DFT results

Formula & Space group & Case & Method & Remark & Result \\
\hline
TiTa4Nb4 & I4/mmm & (110) surface & r2SCAN+rVV10 & - & work function φ 4.81 eV \\
BeZn3Se4 & P-43m, #215 & tungsten at the zinc position & r2SCAN, against HSE06's band edges & - & donor ionization energy ΔE_D from the conduction band edge 0.89 eV; acceptor ionization energy 2.46 eV; trap depth of the deepest defect level, relative to the nearest band edge 1.19 eV \\
GaAg2Ca & Pnma, #62 & (001) facet & r²SCAN & - & work function φ 3.38 eV \\
In4HgSb4Te & R3m, #160 & - & r²SCAN & - & mass per unit volume 5.99 g cm⁻³; decomposition energy ΔE_d (compound minus competing phases) 3 meV per atom; cohesive energy E_c 2.49 eV per atom; density of states at the Fermi level 0.00 per eV per atom \\
Fe4GeAs3 & Pm, #6 & (10-1) facet & r²SCAN & - & γ_surf 1.08 J m⁻² \\
Al2MgGeN4 & Pmn2_1, #31 & (010) facet & DD-RSH-CAM, as a correction to r2SCAN+rVV10 & about 0.4 eV less on a face of like energy & DD-RSH-CAM electron affinity 1.13 eV; E_vac − E_VBM (DD-RSH-CAM, lowest-energy surface) 6.80 eV \\
Nb2Sb4O15 & P2_1, #4 & - & r²SCAN & - & mass per unit volume 4.90 g cm⁻³; decomposition energy ΔE_d (compound minus competing phases) 136 meV per atom; cohesive energy E_c 4.92 eV per atom \\
ZrMgO3 & R3c, #161 & neutral vacant oxygen site & r²SCAN & - & change in total cell magnetization due to one vacancy 0.00 Bohr magnetons \\
CaPd2Ag & I4/mmm & - & PBEsol & - & bulk modulus B 103 GPa \\
LiRu3Al4 & Pmmm & (010) surface & r²SCAN & - & γ_surf 1.89 J m⁻² \\
Pr2TeS & R3m & (01-12) surface & RPBE & - & E_ads(H) from RPBE -0.68 eV \\
GaMg16Ra2 & R3m, #160 & compare: mixture & PBEsol & - & GGA-PBEsol atomic volume 26.08 Å³ per atom; PBEsol formation enthalpy ΔH_f at 0 K -0.047 eV per atom \\
TaCu & P4/nmm & (102) surface & r2SCAN+rVV10 & - & work function φ 4.51 eV \\
Sc4Ba3O9 & R-3m, #166 & selenium interstitial & the study of a defect (r2SCAN, against HSE06's band edges) & - & formation energy of the defect with the Fermi level at mid-gap, under growth conditions that favour it 4.97 eV \\
AlZr2N & P6_3/mmc, #194 & (21-30) facet & r2SCAN+rVV10 & - & γ_surf 2.09 J m⁻² \\
K24Ag7MgF48 & P-1 & - & HSE06 & - & calculated band gap 0.00 eV \\